Simulation summary

According to DFT-r2SCAN, the (121) surface of BaPbO3 [Imma] has a surface energy of 0.91 J/m².

According to r2SCAN+U, Mn2O3 [C2/c] has a lead of the best altermagnetic order over the best other of -45.4 meV per magnetic atom.

According to DFT-r2SCAN, LiNi2IrO6 [R3] has a shear modulus of 78 GPa and a Young's modulus of 200 GPa.

According to r2SCAN+rVV10, HfO(C2O4) [Pnma] has a density of 5.93 g/cm³, an energy above competing phases of 86 meV/atom and a cohesive energy of 6.69 eV/atom.

At the DFT-r2SCAN level, a (111)-oriented surface of Cs2CuGaCl6 [Fm-3m] shows a surface energy of 0.10 J/m².

According to r2SCAN+rVV10, SnMoO3 [Pc] has a computed band gap of 0.00 eV.

According to DFT-r2SCAN, ZrFe3Si2 [P6/mmm] has a bulk modulus of 157 GPa.

In the lab, MgSiO3 (enstatite, Pbca) shows a band gap of 8.8 eV (300 K, normal-incidence specular reflectance). According to DD-RSH-CAM, bridgmanite (MgSiO3) [Pnma] has a computed band gap of 9.87 eV.